DFT results

the reaction CH2CH(CH2)O* → CH2CH(CH)O* + H* on Ir(100) | rev-vdW-DF2 (remark: not checked against measurements) | ΔE$_r$ (each adsorbed species calculated separately): -0.06 eV
surface dissociation step CH$_2$NC(CH$_3$)NCH* + * → CHNC(CH$_3$)NCH* + H* on Al/Ru-terminated RuAl(110) | rev-vdW-DF2 (remark: not checked against measurements) | ΔE$_r$ (each adsorbed species calculated separately): -0.32 eV
the reaction AlH2F* → AlHF* + H* on Al-terminated D023-ZrAl3(110) | r2SCAN+rVV10//rev-vdW-DF2 (remark: this method puts whole depositions too far uphill) | ΔE$_r$ (each adsorbed species calculated separately): 0.16 eV
Ge(111) with one H on each top Ge atom, etch step (*Ge)GeI3 + I(g) → *Ge• + GeI4(g) (I• breaking the last Ge-Ge back bond), A = 1.25 nm² per surface cell | RPBE//r2SCAN+rVV10 (remark: not checked against measurements; its electronic state is in doubt; other bonds change too; without the halogen atom's spin-orbit coupling) | reaction energy ΔE = E(separated products) − E(separated reactants): -1.14 eV | reaction energy to the adsorbed products, referenced to the separated reactants, excluding desorption: -0.87 eV